With HSE06, we obtain for potassium metathiosilicate (K2SiS3) (C2/m) a theoretical least direct gap of 3.87 eV and a theoretical band gap with spin-orbit coupling of 3.78 eV. With r2SCAN+U, we obtain for Ca2AgPuO6 (C2/m) a theoretical least direct gap of 0.81 eV and a theoretical band gap with spin-orbit coupling of 0.64 eV. With HSE06, we obtain for RbCeCoSe3 (Cmcm) a theoretical least direct gap of 1.53 eV. With HSE06, we obtain for Nb12MoO33 (P1) a theoretical least direct gap of 3.57 eV and a theoretical band gap with spin-orbit coupling of 3.43 eV.